Computed values

Within rev-vdW-DF2, HfZr3Nb2N6 (space group P-6m2) (remark: doubtful: it includes the strain energy of another functional's geometry) is found to have a ΔE_f of -1.7 eV/atom.
Within PBEsol+D3(BJ), a neutral O-site vacancy in trigonal BaSb2O6 (barium metaantimonate) (space group P-31m, No. 162) (27-atom cell, from the pure elements) (remark: doubtful: it includes the strain energy of another functional's geometry) is found to have a formation enthalpy of 3.4 eV.